{"compound": "CsCl-type PdAl", "method": "DFT-PBEsol", "density of electronic states g(E) within roughly 0.4 eV on either side of the Fermi level [states/eV per atom]": 0.320}
{"compound": "ordered BaSe0.25S0.25Te0.5", "space_group": "Pmm2, no. 25", "method": "PET-OMat-S (machine-learned potential)", "volume [Å³ per atom]": 40.0}